Computed values

Crystal, Case, Functional, Remark, Result
intermediate of H2PO4⁻-mediated Si-N bond scission in SiH(OH)2-NHSiH3 (silicon nitride cluster model) in aqueous solution, "3 further explicit waters, etchant at 1 mol/L, associative path; at this point: adduct", B3LYP-D4/C-PCM, -, r(Si–N_leaving) 2.080 angstrom
decomposition of CH3CH2OH* into CH2CH2OH* and H* over Ir(111) with MeCp preadsorbed at 1.9 × 10¹⁴ cm⁻², A = 1.61 nm², optB88-vdW//rev-vdW-DF2, the same calculation in rev-vdW-DF2 missed its lab check on clean surfaces' barriers; any barrier to entering the layer is left out, apparent activation energy relative to the gas-phase reactant 0.24 eV